Simulation summary

With rVV10, we obtain for AlBP2 (space group No. 156) a formation energy of 0.01 eV/atom.